Compound & Space group & System & Method & Remark & Result \\
\hline
Cr-Rh compound Cr$_{3}$Rh$_{5}$ & Amm2, no. 38 & - & DFT-PBEsol & doubtful & V/N 12.7 Å³ per atom \\
NaIBr$_{2}$ & P6$_{3}$/mmc, no. 194 & (11$\bar{2}$0) surface plane, 9.2 Å thick & r2SCAN+D3(BJ) & - & electron affinity χ 4.53 eV \\
Cd$_{2}$HgS$_{2}$Se & Imm2, no. 44 & P atom occupying a Se lattice site ($\mathrm{P_{Se}}$), 1-in-5 replacement & DFT-r2SCAN & - & lattice parameter a 4.176 Å; unit-cell parameter b 4.213 Å; unit-cell parameter c 18.04 Å; ⟨d⟩ from the doped site to its 4 NNs 2.485 Å; per-atom volume change ΔV/V$_{0}$ -0.960 % \\
Ag-Cu compound Ag$_{3}$Cu & P4/nmm, no. 129 & - & DFT-PBEsol & - & c$_{33}$ 145.8 GPa; c$_{44}$ 58.55 GPa; isotropic Poisson ratio (VRH) 0.366; longitudinal acoustic velocity (polycrystalline average) 4.117 km s⁻¹; transverse wave speed c$_{T}$ in a polycrystalline solid 1.890 km s⁻¹; Debye temperature Θ$_{D}$ from the average sound velocity 255.2 K \\
TiAg4 & I4/m & (100) surface, 12.8 Å film & OFR2 & - & workfunction 4.31 eV \\
Ag-Cu compound Ag$_{4}$Cu$_{5}$ & C2/m, no. 12 & - & WC & - & electronic density of states near the Fermi level (within about 0.4 eV) 0.284 states/eV per atom \\
Y2Sc4O9 & Cm & neutral Sc-on-Y antisite (site 2 of 2), 30-atom cell & r2SCANh & - & calculated width of the largest electronic gap close to E$_{F}$ 5.040 eV; calculated E$_{gap}$ (HOMO-LUMO) 5.040 eV \\
Sr-Pt-Al compound SrPtAl$_{6}$ & P4/mmm, no. 123 & Ag atom occupying a Pt lattice site ($\mathrm{Ag_{Pt}}$), 1-in-4 replacement & DFT-r2SCAN & - & lattice parameter a 4.354 Å; unit-cell parameter c 8.498 Å; ⟨d⟩ from the doped site to its 8 NNs 2.653 Å; per-atom volume change ΔV/V$_{0}$ 0.881 % \\
Ir-Rh compound Ir$_{7}$Rh$_{2}$ & P$\bar{3}$1m, no. 162 & (11$\bar{2}$0) surface plane, 9.4 Å thick & DFT-PBEsol & - & electronic density of states near the Fermi level (within about 0.2 eV) 1.170 states/eV per atom \\
auricupride (AuCu$_{3}$) & - & - & rev-vdW-DF2 & - & electronic density of states near the Fermi level (within about 0.4 eV) 0.292 states/eV per atom \\
magnesium cobalt oxide (MgCoO$_{3}$) & R$\bar{3}$, no. 148 & (0001) surface plane, 4.5 Å thick & DFT-HSE06 & - & magnetic moment 0.20 μB/atom \\
TaAsTe & Immm & (100) surface, 7.1 Å film & DFT-r2SCAN & - & γ$_{surf}$ 1.02 J m-2 \\